Relaxed structures from a DFT study of these cases:
- C on O's site with added H near the interface of amorphous Al2O3 on amorphous InGaZnO4
- C on O's site near the interface of amorphous Al2O3 on amorphous InGaZnO4

They can include metastable forms and reference structures, such as a clean host or a free molecule. Learned potentials proposed many of the starting structures, and made any amorphous part.

A periodic cell (Al52CGa20In20O157Zn20, charge +4), relaxed in r2SCAN:
270
Lattice="11 0 0 0 11 0 0 0 25.6374" pbc="T T T"
O 0.266 10.112 0.138
Ga 8.321 3.72 0.192
O 7.526 9.575 0.244
In 2.588 4.028 0.5
Zn 3.575 0.471 0.659
O 5.69 7.245 0.682
Zn 6.901 0.342 0.833
In 9.391 9.215 1.003
Ga 5.676 5.345 1.053
O 8.995 5.276 1.073
In 10.925 6.184 1.069
In 3.565 7.616 1.078
O 1.334 7.814 1.091
O 5.732 3.25 1.245
O 3.821 5.478 1.275
O 9.057 2.596 1.513
Zn 10.935 2.774 1.451
O 3.246 9.845 1.66
O 3.286 2.16 1.818
Zn 1.352 9.784 1.791
O 0.892 4.393 2.031
O 0.636 1.064 2.213
O 5.635 0.332 2.433
O 9.547 7.611 2.457
O 8.741 10.712 2.451
Ga 5.178 2.141 2.578
O 6.415 5.64 2.832
Zn 8.413 5.91 2.843
O 4.318 7.787 3.096
Ga 10.269 0.345 3.232
Ga 2.14 1.634 3.172
Zn 8.637 2.965 3.301
O 0.953 6.756 3.546
O 0.299 9.743 3.495
In 4.226 9.934 3.547
O 6.985 2.122 3.696
Ga 1.219 4.927 3.765
Zn 5.005 4.809 3.876
Ga 10.633 7.995 3.902
Zn 2.796 7.162 4.147
In 7.328 0.001 4.163
O 1.406 2.932 4.243
O 3.133 5.239 4.158
O 2.804 0.348 4.277
O 4.503 2.805 4.273
O 9.327 4.478 4.265
In 6.049 7.424 4.295
O 9.852 1.557 4.552
O 5.988 9.487 4.587
O 8.002 7.017 4.903
Zn 1.519 10.048 5.053
O 2.935 8.776 5.168
Ga 6.109 2.598 5.279
Zn 10.684 3.281 5.389
O 6.274 4.406 5.462
O 8.795 10.154 5.483
In 2.845 3.695 5.552
O 0.864 4.881 5.692
O 10.722 8.138 5.722
In 8.267 5.171 5.918
O 6.582 1.062 6.071
O 5.096 6.774 6.096
In 9.882 0.602 6.506
Zn 0.384 6.485 6.622
In 8.752 8.307 6.552
O 0.92 10.725 6.812
In 3.898 8.201 6.932
O 2.48 2.418 7.206
O 10.127 2.618 7.176
Zn 2.781 0.538 7.328
O 3.894 4.222 7.252
Zn 5.61 5.263 7.319
O 9.463 6.326 7.333
O 4.242 10.277 7.416
O 1.761 7.62 7.589
O 7.512 4.364 7.732
O 7.082 8.744 7.722
In 6.415 10.775 7.689
Ga 0.845 9.224 7.939
O 8.499 0.46 8.122
C 3.164 3.357 8.095
In 8.114 2.54 8.551
O 10.111 9.05 8.604
O 2.201 4.047 8.777
O 6.109 1.804 8.909
In 0.348 3.133 8.941
Zn 8.63 5.489 8.942
O 4.257 8.156 9.079
O 5.789 5.888 9.204
Ga 4.4 2.356 9.252
O 3.44 0.772 9.431
O 1.951 9.601 9.416
Ga 3.995 9.979 9.424
Zn 2.254 7.489 9.524
O 0.191 1.122 9.565
In 6.389 7.975 9.56
O 9.456 3.833 9.656
O 5.905 10.177 9.796
In 9.549 10.935 9.917
Ga 9.964 7.898 10.114
O 8.305 7.001 10.187
O 0.46 6.901 10.344
Zn 1.75 0.332 10.361
Ga 4.697 5.24 10.506
O 8.316 1.5 10.6
Zn 6.492 0.891 10.698
O 4.218 3.467 10.762
O 3.196 6.404 10.83
O 0.761 3.689 11.132
O 9.801 9.366 11.279
In 9.508 2.939 11.645
Ga 2.55 3.13 11.649
In 1.31 5.696 11.821
O 3.413 9.396 11.811
O 2.264 1.36 11.907
O 5.534 5.934 12.037
Zn 7.652 6.215 12.024
Ga 4.301 7.549 11.976
O 5.928 8.482 12.02
O 5.362 1.135 12.198
O 8.417 4.505 12.456
Zn 5.027 10.293 12.527
O 10.204 1.284 12.77
O 2.736 4.476 12.845
Ga 9.824 8.884 13.067
Ga 0.985 1.184 13.199
O 8.344 7.715 13.189
O 0.574 8.133 13.328
Ga 2.302 9.068 13.325
Zn 4.449 4.925 13.482
O 3.284 7.337 13.462
O 0.209 5.522 13.596
Ga 5.982 1.999 13.662
O 7.814 2.151 13.817
Ga 6.741 8.407 13.796
O 5.946 3.818 13.903
O 1.441 10.629 13.972
Al 7.806 4.014 14.067
O 6.313 10.167 14.103
O 1.015 2.631 14.288
Al 0.055 4.066 14.512
O 9.538 9.923 14.533
Al 0.565 6.904 14.638
In 9.288 1.04 14.799
O 9.403 3.755 14.983
O 7.494 5.572 15.012
O 3.138 9.208 15.076
O 5.753 7.601 15.226
Al 3.67 7.492 15.31
O 5.345 1.441 15.35
O 4.182 5.696 15.361
O 1.982 6.696 15.599
O 10.188 7.206 15.65
Al 1.967 10.37 15.723
Al 6.205 10.923 15.693
O 3.103 3.379 15.835
Al 5.88 5.706 15.842
Al 9.818 8.97 16.039
Al 1.436 2.515 16.116
O 0.745 4.3 16.141
Al 2.557 5.044 16.09
Al 8.612 6.465 16.124
O 7.858 0.258 16.257
O 2.232 0.981 16.276
O 8.18 8.259 16.332
O 10.539 1.872 16.431
Al 4.627 2.733 16.401
O 0.447 9.636 16.391
Al 9.659 3.44 16.809
O 5.764 4.092 16.75
O 5.514 9.748 16.796
Al 6.521 8.239 16.94
O 8.886 5.08 17.244
O 8.013 2.747 17.332
O 3.93 7.657 17.27
O 6.693 6.401 17.36
O 2.701 10.14 17.645
Al 7.236 4.286 17.695
Al 7.899 1.078 17.824
O 2.544 5.225 17.85
Al 4.175 9.301 17.842
O 4.29 1.898 17.895
Al 2.631 1.032 18.142
O 1.532 2.566 18.07
Al 0.948 9.569 18.108
Al 2.74 6.878 18.358
O 10.298 3.462 18.551
Al 1.165 4.319 18.619
O 1.375 7.941 18.575
O 10.183 9.078 18.589
O 6.464 0.501 18.651
Al 10.911 1.768 18.745
O 6.749 8.507 18.715
O 9.346 0.79 18.784
O 0.894 0.194 18.877
O 0.097 5.724 18.875
Al 7.206 6.798 19.169
Al 9.443 5.035 19.26
O 8.941 6.825 19.338
Al 10.694 7.417 19.284
Al 5.092 1.507 19.445
O 7.438 4.748 19.378
O 4.532 9.348 19.623
Al 9.47 10.271 19.675
Al 6.374 9.964 19.793
O 3.356 0.866 19.868
O 3.454 6.751 19.958
O 1.896 4.258 20.313
O 5.902 2.846 20.405
O 5.937 6.42 20.356
O 0.477 1.89 20.535
O 7.985 10.162 20.527
Al 4.818 7.771 20.748
Al 0.973 0.195 20.789
Al 6.108 4.663 20.802
O 5.584 0.376 20.887
O 9.743 4.699 20.989
O 0.116 7.471 21.003
O 2.074 9.813 20.957
Al 3.785 10.469 20.952
Al 2.939 5.493 21.071
O 10.453 10.375 21.094
Al 1.337 3.047 21.466
O 6.148 8.814 21.459
Al 6.5 1.745 21.743
O 4.362 4.603 21.662
Al 1.667 8.152 21.796
Al 0.049 5.783 21.856
O 3.602 8.239 22.015
Al 7.547 9.596 22.136
O 8.162 2.329 22.196
O 1.827 6.287 22.176
O 7.141 4.864 22.317
O 2.722 2.425 22.433
Al 8.793 4.131 22.392
O 0.5 4.007 22.627
O 0.943 0.446 22.804
Al 10.48 10.093 22.825
O 3.934 10.913 22.752
Al 4.121 3.392 22.926
O 8.996 8.984 22.935
O 7.052 0.124 23.074
O 5.565 2.388 23.135
O 9.828 5.958 23.143
Al 2.576 0.858 23.273
O 0.717 8.822 23.264
O 4.997 6.445 23.648
Al 4.15 7.934 23.644
Al 8.373 1.42 23.733
Al 6.551 5.765 23.736
Al 9.248 7.432 23.795
Al 5.381 10.853 23.787
O 9.787 0.395 24
O 9.256 3.606 24.138
O 5.387 9.14 24.238
Al 0.029 3.93 24.279
O 7.563 7.151 24.261
O 4.006 3.467 24.697
Al 0.451 0.712 24.795
O 2.83 8.153 24.767
O 2.256 0.653 24.947
Al 1.039 8.469 25.001
Al 5.677 2.682 25.074
O 6.643 4.59 25.118
O 7.445 1.973 25.168
O 0.43 2.455 25.208
O 0.972 5.096 25.186
O 10.234 7.767 25.241
Al 6.562 8.263 25.235
O 5.202 0.824 25.269

A periodic cell (Al52CGa20In20O157Zn20, charge +4), relaxed in r2SCAN:
270
Lattice="11 0 0 0 11 0 0 0 25.6374" pbc="T T T"
Ga 8.364 3.629 0.187
O 0.281 10.082 0.152
O 7.531 9.524 0.284
In 2.621 3.965 0.54
Zn 3.59 0.424 0.657
O 5.712 7.195 0.724
Zn 6.872 0.289 0.795
In 9.415 9.175 1.002
O 9.05 5.167 1.075
Ga 5.695 5.292 1.065
In 10.958 6.107 1.054
In 3.579 7.557 1.087
O 1.341 7.761 1.108
O 5.739 3.207 1.252
O 3.84 5.419 1.347
O 9.118 2.498 1.509
Zn 0.001 2.65 1.471
O 3.274 9.811 1.704
Zn 1.38 9.759 1.78
O 3.342 2.059 1.892
O 0.976 4.263 2.088
O 0.717 0.974 2.326
O 9.562 7.479 2.413
O 5.692 0.264 2.454
O 8.829 10.608 2.526
Ga 5.246 2.076 2.592
Zn 8.447 5.785 2.816
O 6.465 5.575 2.86
O 4.37 7.706 3.109
Ga 10.347 0.23 3.34
Ga 2.223 1.54 3.265
Zn 8.748 2.856 3.309
O 0.332 9.593 3.464
O 1.043 6.617 3.564
In 4.269 9.852 3.562
O 7.05 2.093 3.667
Ga 1.335 4.804 3.822
Ga 10.655 7.819 3.824
Zn 5.101 4.715 3.916
Zn 2.884 7.065 4.164
In 7.411 10.918 4.169
O 4.581 2.737 4.314
O 9.437 4.396 4.273
O 3.24 5.138 4.32
In 6.138 7.365 4.293
O 2.897 0.29 4.439
O 1.531 2.841 4.368
O 9.906 1.476 4.616
O 6.044 9.415 4.58
O 8.075 6.954 4.96
O 2.994 8.714 5.154
Zn 1.286 9.544 5.188
Ga 6.214 2.518 5.276
Zn 10.768 3.2 5.386
O 6.331 4.326 5.548
O 10.82 8.048 5.628
O 8.866 10.103 5.584
In 2.966 3.595 5.688
O 1.025 4.794 5.819
In 8.413 5.107 5.934
O 6.688 0.946 5.99
O 5.125 6.747 6.095
Zn 3.017 0.429 6.399
In 8.874 8.258 6.646
In 9.918 0.553 6.664
Zn 0.501 6.474 6.681
O 0.96 10.698 6.732
In 3.956 8.217 6.952
O 3.278 2.253 7.158
O 10.173 2.631 7.159
Zn 5.898 5.425 7.338
O 9.6 6.25 7.337
O 4.291 10.315 7.342
O 1.803 7.719 7.586
C 3.77 4.959 7.711
O 7.114 8.671 7.725
In 6.554 10.716 7.664
O 7.595 4.428 7.773
Ga 0.884 9.323 8.013
O 2.832 5.406 8.156
O 8.543 0.482 8.274
O 10.152 8.916 8.483
O 6.054 1.77 8.587
In 8.028 2.547 8.606
Ga 4.306 2.234 8.7
In 0.192 2.984 8.975
Zn 8.749 5.494 9.014
O 4.279 8.219 9.052
O 5.815 5.976 9.212
Ga 3.998 10.063 9.298
O 0.126 0.937 9.357
O 2.005 9.62 9.451
O 3.555 0.847 9.603
Zn 2.218 7.565 9.621
In 6.396 8.053 9.633
O 9.406 3.774 9.73
O 5.902 10.227 9.738
O 1.675 3.852 9.991
O 4.349 3.486 10.097
Ga 9.985 7.909 10.079
Zn 1.734 0.353 10.249
O 8.315 7.023 10.174
O 0.442 6.845 10.335
In 9.484 0.166 10.366
Ga 4.71 5.275 10.502
Zn 6.146 1.007 10.58
O 7.977 1.626 10.622
O 3.204 6.421 10.803
Ga 2.862 2.969 11.2
O 9.759 9.328 11.26
In 1.197 5.335 11.655
O 2.134 1.42 11.752
In 9.108 2.94 11.828
O 3.405 9.396 11.827
Zn 7.566 6.367 12.033
Ga 4.238 7.541 12.007
O 5.905 8.469 12
O 5.463 5.919 12.065
O 5.222 1.229 12.222
O 10.108 0.979 12.344
O 10.944 3.691 12.303
O 2.919 4.252 12.46
O 8.114 4.63 12.464
Zn 4.936 10.348 12.554
Ga 0.836 1.226 12.997
Ga 9.804 8.966 13.091
O 8.305 7.812 13.229
Ga 2.262 9.116 13.306
O 0.528 8.261 13.381
Zn 4.353 4.886 13.518
O 3.236 7.371 13.505
Ga 5.986 2.014 13.668
O 7.865 2.189 13.719
O 0.635 5.601 13.681
Ga 6.686 8.469 13.812
O 1.462 10.736 13.87
O 5.891 3.809 14.003
Al 0.006 4.017 14.122
Al 7.716 4.13 14.11
O 6.244 10.233 14.095
O 0.674 2.368 14.382
O 9.504 10.03 14.556
Al 0.627 7.007 14.656
In 9.31 1.128 14.888
O 9.374 3.849 14.897
O 7.421 5.653 15.054
O 3.108 9.282 15.069
O 5.704 7.662 15.247
O 4.112 5.73 15.339
Al 3.627 7.555 15.33
O 5.331 1.491 15.354
O 10.174 7.284 15.592
Al 1.921 10.467 15.622
O 3.022 3.424 15.739
Al 6.17 10.974 15.709
O 1.957 6.822 15.751
Al 5.8 5.78 15.88
O 0.636 4.273 16.027
Al 9.803 9.03 16.041
Al 1.348 2.533 16.086
Al 2.419 5.079 16.059
Al 8.616 6.541 16.072
O 7.82 0.348 16.252
O 2.207 1.03 16.277
O 8.157 8.313 16.33
O 0.441 9.706 16.35
Al 4.572 2.818 16.357
O 10.477 1.906 16.572
Al 9.764 3.619 16.726
O 5.716 4.163 16.773
O 5.505 9.798 16.819
Al 6.502 8.282 16.96
O 8.901 5.196 17.221
O 8.037 2.859 17.271
O 3.936 7.7 17.285
O 6.641 6.455 17.396
Al 7.241 4.376 17.655
O 2.696 10.204 17.674
Al 7.884 1.202 17.807
O 2.487 5.234 17.826
Al 4.15 9.347 17.846
O 4.263 1.98 17.864
Al 2.618 1.089 18.112
O 1.513 2.609 18.056
Al 0.952 9.62 18.06
Al 2.7 6.902 18.316
O 10.305 3.554 18.54
O 10.161 9.126 18.541
O 6.455 0.586 18.641
O 1.363 8.002 18.578
Al 10.861 1.817 18.652
Al 1.145 4.34 18.655
O 6.747 8.561 18.733
O 0.847 0.229 18.85
O 9.293 0.857 18.805
O 0.11 5.781 18.925
Al 7.202 6.845 19.178
Al 9.441 5.088 19.265
Al 10.688 7.478 19.291
Al 5.078 1.584 19.408
O 7.444 4.801 19.362
O 8.937 6.878 19.375
O 4.527 9.399 19.631
Al 9.455 10.319 19.647
O 3.35 0.934 19.845
Al 6.369 10.032 19.779
O 3.439 6.772 19.924
O 1.912 4.265 20.321
O 5.894 2.903 20.397
O 5.935 6.463 20.375
O 0.466 1.914 20.515
O 7.979 10.189 20.525
Al 0.956 0.22 20.726
Al 4.798 7.811 20.727
Al 6.118 4.707 20.796
O 5.578 0.437 20.875
Al 3.791 10.551 20.922
O 9.744 4.711 20.991
O 0.112 7.522 21.015
O 2.09 9.869 20.977
Al 2.941 5.52 21.058
O 10.452 10.385 21.073
Al 1.343 3.046 21.458
O 6.117 8.854 21.479
Al 6.487 1.799 21.72
O 4.359 4.636 21.682
Al 0.045 5.8 21.839
Al 1.674 8.169 21.79
O 3.587 8.194 22.03
Al 7.551 9.587 22.118
O 8.157 2.319 22.205
O 1.811 6.292 22.164
O 7.154 4.864 22.322
O 2.726 2.417 22.441
Al 8.814 4.131 22.399
O 0.506 3.996 22.63
O 3.944 10.907 22.742
O 0.922 0.454 22.843
Al 10.483 10.076 22.798
Al 4.114 3.405 22.931
O 8.998 8.96 22.916
O 7.053 0.086 23.093
O 5.571 2.41 23.137
O 9.835 5.951 23.142
Al 2.577 0.84 23.267
O 0.732 8.826 23.275
Al 8.356 1.358 23.712
O 5.008 6.418 23.727
Al 4.148 7.898 23.651
Al 6.565 5.736 23.757
Al 9.251 7.42 23.79
Al 5.383 10.808 23.774
O 9.771 0.345 24.006
O 9.284 3.589 24.142
Al 0.059 3.872 24.282
O 7.575 7.125 24.283
O 5.372 9.108 24.276
O 4.01 3.443 24.715
Al 0.46 0.664 24.754
O 2.835 8.114 24.791
O 2.277 0.606 24.949
Al 1.043 8.439 25.004
Al 5.691 2.663 25.063
O 6.664 4.548 25.134
O 7.458 1.938 25.166
O 0.447 2.395 25.218
O 1.006 5.022 25.217
O 10.249 7.732 25.242
O 5.212 0.795 25.259
Al 6.558 8.22 25.253

A periodic cell (Al52CGa20In20O157Zn20, charge +4), relaxed in r2SCAN:
270
Lattice="11 0 0 0 11 0 0 0 25.6374" pbc="T T T"
O 0.273 10.129 0.132
Ga 8.331 3.684 0.213
O 7.525 9.562 0.257
In 2.579 3.982 0.497
Zn 3.572 0.498 0.642
Zn 6.886 0.343 0.729
O 5.678 7.215 0.67
In 3.543 7.546 1.039
In 9.41 9.212 0.975
O 8.997 5.229 1.111
Ga 5.682 5.314 1.052
In 10.927 6.167 1.089
O 1.336 7.822 1.076
O 5.808 3.212 1.219
O 3.822 5.415 1.295
O 9.082 2.529 1.517
Zn 10.968 2.694 1.474
O 3.283 9.843 1.609
O 3.323 2.14 1.813
Zn 1.391 9.822 1.754
O 0.923 4.314 2.025
O 0.794 1.079 2.322
O 5.716 0.314 2.385
O 9.555 7.594 2.397
Ga 5.236 2.12 2.546
O 8.86 10.648 2.494
O 6.373 5.578 2.831
Zn 8.396 5.881 2.874
O 4.277 7.702 3.047
Ga 10.381 0.332 3.241
Ga 2.293 1.741 3.308
Zn 8.649 2.904 3.307
O 0.943 6.69 3.441
In 4.266 9.832 3.443
O 0.395 9.717 3.482
O 7.055 2.041 3.831
Ga 1.218 4.87 3.753
Ga 10.675 7.972 3.803
Zn 4.91 4.751 3.868
In 7.308 10.932 4.023
O 4.515 2.805 4.133
Zn 2.748 7.151 4.106
O 9.364 4.413 4.246
O 3.077 5.239 4.278
In 6.007 7.298 4.281
O 2.986 0.354 4.355
O 1.462 2.978 4.373
O 6.016 9.375 4.451
O 9.904 1.495 4.57
O 7.996 6.918 4.816
O 2.962 8.768 5.111
Zn 1.558 10.05 5.091
Ga 6.01 2.624 5.295
Zn 10.671 3.241 5.404
O 6.35 4.4 5.42
O 10.628 8.125 5.602
O 0.726 4.979 5.684
O 8.425 10.269 5.706
In 2.596 3.986 5.908
In 8.33 5.11 5.917
O 5.912 0.97 6.019
Zn 3.921 0.647 6.135
O 5.02 6.654 6.066
In 8.723 8.244 6.431
In 9.889 0.589 6.51
Zn 0.334 6.586 6.663
O 0.716 10.63 6.684
O 2.839 2.009 6.944
In 3.876 8.124 6.9
O 4.301 3.722 7.108
O 10.186 2.622 7.212
Zn 5.674 5.171 7.301
O 9.464 6.321 7.338
O 4.402 10.167 7.298
In 6.643 10.632 7.508
O 1.741 7.665 7.564
O 7.069 8.545 7.577
O 7.595 4.328 7.739
C 3.358 2.91 7.867
Ga 0.885 9.334 7.955
O 8.55 0.483 8.126
O 2.291 3.786 8.172
In 8.145 2.522 8.63
O 10.16 9.069 8.654
O 6.202 1.755 8.895
In 0.42 3.049 8.994
Zn 8.713 5.432 8.973
O 4.28 8.135 9.033
O 5.824 5.859 9.156
Ga 4.126 9.995 9.181
Ga 4.483 2.209 9.273
O 2.067 9.638 9.346
In 6.432 7.911 9.467
O 0.315 1.047 9.617
Zn 2.274 7.595 9.552
O 6.104 10.051 9.611
O 9.484 3.744 9.786
O 3.809 0.627 9.888
In 9.639 10.907 9.925
Ga 9.999 7.893 10.13
O 8.346 6.972 10.182
Zn 1.944 0.308 10.38
O 0.517 6.934 10.367
Ga 4.742 5.272 10.488
Zn 6.456 0.698 10.629
O 8.291 1.346 10.63
O 4.277 3.498 10.633
O 1.129 3.802 10.849
O 3.24 6.434 10.806
O 9.805 9.344 11.308
Ga 2.705 3.127 11.623
In 9.177 2.812 11.786
In 1.403 5.689 11.804
O 3.314 9.398 11.893
O 2.303 1.396 11.956
O 5.56 5.977 12.023
Zn 7.636 6.277 12.021
Ga 4.264 7.603 11.986
O 5.856 8.563 12.051
O 5.427 1.151 12.184
O 8.382 4.571 12.494
Zn 4.895 10.363 12.54
O 10.212 1.295 12.794
O 2.814 4.454 12.851
Ga 9.788 8.89 13.086
Ga 1.001 1.219 13.197
O 8.287 7.754 13.21
O 0.535 8.146 13.365
Ga 2.236 9.067 13.366
Zn 4.489 4.992 13.496
O 3.262 7.303 13.478
Ga 6.008 2.015 13.648
O 0.248 5.51 13.565
O 7.862 2.199 13.738
Ga 6.678 8.468 13.787
O 5.954 3.832 13.932
O 1.399 10.657 14
Al 7.785 4.086 14.106
O 6.261 10.223 14.119
O 0.997 2.653 14.302
Al 0.04 4.082 14.512
Al 0.554 6.891 14.632
O 9.516 9.937 14.55
In 9.302 1.049 14.813
O 9.385 3.799 14.997
O 7.47 5.613 15.055
O 3.101 9.212 15.092
O 5.363 1.495 15.348
Al 3.648 7.504 15.317
O 5.738 7.639 15.252
O 4.176 5.716 15.389
O 1.96 6.705 15.616
O 10.172 7.206 15.639
Al 1.943 10.392 15.732
Al 6.184 10.961 15.706
O 3.088 3.4 15.848
Al 5.862 5.754 15.887
Al 9.819 8.974 16.037
Al 1.425 2.536 16.12
Al 2.545 5.061 16.099
Al 8.601 6.495 16.15
O 7.844 0.306 16.248
O 0.719 4.318 16.151
O 2.222 1.002 16.283
O 10.526 1.896 16.439
Al 4.624 2.772 16.401
O 8.188 8.285 16.373
O 0.432 9.652 16.41
Al 9.664 3.477 16.818
O 5.753 4.129 16.78
O 5.505 9.783 16.815
Al 6.52 8.278 16.951
O 8.012 2.779 17.334
O 8.881 5.111 17.267
O 3.916 7.676 17.28
O 6.687 6.439 17.39
Al 7.233 4.311 17.711
O 2.688 10.162 17.655
Al 7.897 1.111 17.822
Al 4.159 9.32 17.845
O 4.288 1.917 17.887
O 2.532 5.241 17.86
Al 2.626 1.055 18.14
O 1.524 2.585 18.077
Al 0.939 9.587 18.122
Al 2.729 6.895 18.364
O 10.296 3.484 18.56
Al 1.152 4.338 18.626
O 1.372 7.962 18.595
O 10.182 9.093 18.61
O 6.466 0.531 18.652
Al 10.905 1.789 18.75
O 6.747 8.54 18.729
O 9.339 0.812 18.785
O 0.883 0.214 18.884
O 0.09 5.748 18.882
Al 7.205 6.833 19.183
Al 9.438 5.058 19.27
Al 10.689 7.438 19.302
Al 5.089 1.533 19.438
O 7.441 4.769 19.393
O 8.937 6.848 19.368
O 4.526 9.37 19.625
Al 9.463 10.293 19.676
Al 6.37 9.996 19.794
O 3.353 0.891 19.863
O 3.453 6.766 19.959
O 1.886 4.277 20.32
O 5.901 2.87 20.395
O 5.937 6.443 20.365
O 0.469 1.907 20.542
O 7.981 10.185 20.532
Al 4.814 7.792 20.744
Al 0.965 0.212 20.79
Al 6.113 4.684 20.802
O 5.583 0.402 20.883
Al 3.779 10.492 20.938
O 9.758 4.704 20.991
O 0.115 7.482 21.02
O 2.07 9.832 20.956
Al 2.939 5.507 21.072
O 10.447 10.391 21.096
Al 1.334 3.061 21.47
O 6.138 8.837 21.466
Al 6.505 1.77 21.727
O 4.363 4.618 21.657
Al 1.672 8.163 21.795
Al 0.055 5.787 21.86
O 3.598 8.247 22.013
Al 7.548 9.602 22.133
O 8.169 2.342 22.183
O 1.829 6.296 22.183
O 7.149 4.876 22.316
O 2.728 2.437 22.426
Al 8.806 4.154 22.4
O 0.505 4.012 22.643
O 3.935 10.916 22.736
O 0.944 0.464 22.802
Al 10.474 10.085 22.816
Al 4.124 3.407 22.92
O 8.994 8.976 22.928
O 7.056 0.126 23.072
O 5.577 2.414 23.121
O 9.813 5.945 23.139
Al 2.585 0.868 23.258
O 0.724 8.839 23.261
O 4.999 6.442 23.642
Al 4.154 7.93 23.633
Al 8.387 1.427 23.708
Al 6.554 5.764 23.738
Al 9.243 7.425 23.789
Al 5.381 10.841 23.762
O 9.787 0.388 23.986
O 9.26 3.592 24.146
O 5.385 9.136 24.242
Al 0.029 3.922 24.294
O 7.564 7.149 24.27
O 4.012 3.463 24.694
O 2.826 8.126 24.747
Al 0.46 0.71 24.756
O 2.264 0.652 24.929
Al 5.695 2.689 25.043
Al 1.039 8.459 24.99
O 7.46 1.96 25.147
O 6.65 4.578 25.106
O 5.199 0.83 25.232
O 0.44 2.442 25.214
O 0.967 5.093 25.2
O 10.245 7.759 25.221
Al 6.555 8.252 25.243
